Calculations on Co$_5$IrSc$_6$ [Cmmm] (uniaxial [001] strain of +4.5%, laterally clamped) with HSE06 yield an electronic DOS in a window of about ±0.4 eV centered on the Fermi energy of 0.352 states/eV per atom, a spin polarisation in the vicinity of the Fermi level of -11.77 % and a maximum atom-resolved spin moment of 1.436 μB. With PBEsol, we obtain for Fe$_6$Ge$_4$Si$_2$Ti [P6/mmm] (remark: doubtful) an electronic DOS in a window of about ±0.4 eV centered on the Fermi energy of 0.941 states/eV per atom and a maximum atom-resolved spin moment of 1.405 μB.